DFT results

With transition-state theory on rev-vdW-DF2//r2SCAN+rVV10, we obtain for tricarbonyl(trimethylenemethane)ruthenium adsorbed on a full inhibitor layer of acetic acid (bound by AcOH + OH* → C2H3O2* + H2O; 3.4 per nm²), less one molecule per cell, on amorphous SiO2 surface bearing 4.1 OH groups per nm² (A = 1.45 nm² per cell) (remark: not checked against measurements; one patch of a glass that a learned potential made; the slab has a lower form; with estimated vibrations) a lg(k_des/s⁻¹), molecular desorption, T = 150 °C of 12.6.